Calculated properties

Compound & Symmetry & Functional & Cell length a [Å] & Unit-cell edge length b [Å] & Length of lattice vector c [Å] & D_calc [g/cc] & Mean nearest-neighbour distance [Å] & Lattice angle β of the conventional cell [deg] \\
\hline
ordered Sn₀.₅Si₀.₅O₂ & C2 & GGA-PBE & 13.29 & 5.080 & 9.242 & 2.997 & 1.741 & 131.5 \\